First-principles data

- cubic Ca$_3$Sc$_2$Ge$_3$O$_{12}$ (space group Ia$\bar{3}$d, No. 230), temperature: 300: Boltzmann equation in PET-MAD, on a structure that the potential relaxed and DFT didn't coherence (tunnelling) conductivity normalised to total κ$_L$ at 300 K (BTE, MLIP force constants) 18.33 %, proportion of heat-carrying phonon scattering due to 4-phonon interactions at 300 K (Peierls-Boltzmann equation, machine-learning force field) 4.1 %, Λ$_{50}$ at 300 K (phonon BTE, MLIP) 50.4 nm, κ$_{lat}$ (a axis, 300 K, MLIP-BTE) 5.45 W/(m K), BTE-calculated LTC along the b axis at 300 K using a machine-learning force field (MLFF) 5.45 W/(m K), lattice contribution to the c-axis thermal conductivity at 300 K from Boltzmann transport theory with a machine learning potential (MLP) 5.45 W/(m K)
- tetragonal YCrO$_4$ (space group I4$_1$/a, No. 88): r²SCAN shear elastic modulus 62 GPa, Young's modulus of elasticity 165 GPa